Computed values

At the transition-state theory on rev-vdW-DF2//r2SCAN+rVV10 level, the reaction H(g) + Cl* → HCl(g) (abstraction by a radical) at a surface Si atom on Si(001)-(2×1)-Cl surface with the in-plane lattice strained −3.0% from its unstrained value (periodic surface cell, 2.22 nm²) (remark: r2SCAN+rVV10 missed its lab check on barriers) shows a log10 of the reaction rate per free site in s⁻¹ from the gas at 1 Torr and 400 °C of 5.4 and a log10 of the reaction rate per free site in s⁻¹ from the gas at 1 Torr and 600 °C of 5.5.
According to transition-state theory on HSE06-D3(BJ)//r2SCAN+rVV10, the reaction O-AlMe2* + NH3 → O-AlMe(NH2)* + CH4 (co-reactant's ligand exchange; following O-H* + AlMe3 → O-AlMe2* + CH4; the grafted Al is bonded to one O and one OH of the surface) on hydroxylated α-cristobalite SiO2(101) with 4.9 single silanols per nm² (periodic surface cell, 1.63 nm²) (remark: r2SCAN+rVV10 missed its lab check on barriers) has a log10 of the reaction rate per free site in s⁻¹ from the gas at 1 Torr and 300 °C of 3.2, a log10 of the reaction rate per free site in s⁻¹ from the gas at 1 Torr and 400 °C of 3.1, a log k (base 10, s⁻¹) referenced to the adsorbed state, T = 100 °C of 0.0, a log k (base 10, s⁻¹) referenced to the adsorbed state, T = 200 °C of 2.4, a log k (base 10, s⁻¹) referenced to the adsorbed state, T = 300 °C of 4.0 and a log k (base 10, s⁻¹) referenced to the adsorbed state, T = 400 °C of 5.0.
At the transition-state theory on r2SCAN+rVV10 level, the reaction Ge2H6(g) → Ge2H5* + H* (dissociative adsorption) at neighbouring atoms of two dimers in one row (bare Ge and bare Ge) on 2×1-reconstructed clean Si(001) (periodic surface cell, 2.36 nm²) (remark: this method missed its lab check on barriers) shows a log10 of the reaction rate per free site in s⁻¹ from the gas at 1 Torr and 400 °C of 3.3, a log10 of the reaction rate per free site in s⁻¹ from the gas at 1 Torr and 600 °C of 2.8, a log10 of the reaction rate per free site in s⁻¹ from the gas at 1 Torr and 800 °C of 2.5, a log10 of the reaction rate per free site in s⁻¹ from the gas at 1 Torr and 1000 °C of 2.3, a log k (base 10, s⁻¹) referenced to the adsorbed state, T = 400 °C of 9.8 and a log k (base 10, s⁻¹) referenced to the adsorbed state, T = 600 °C of 10.2.
At the transition-state theory on ωB97M-V//r2SCAN+rVV10 with a CCSD(T) cluster correction level, the reaction H2(g) + Br* → H* + HBr(g) (exchange with a surface group; the two bonds swap partners) at a surface Ge atom on Ge(001)-(2×1)-Br surface (periodic surface cell, 2.56 nm²) (remark: not checked against measurements) shows a log10 of the reaction rate per free site in s⁻¹ from the gas at 1 Torr and 300 °C of -13.2, a log10 of the reaction rate per free site in s⁻¹ from the gas at 1 Torr and 400 °C of -10.6 and a log10 of the reaction rate per free site in s⁻¹ from the gas at 1 Torr and 500 °C of -8.7.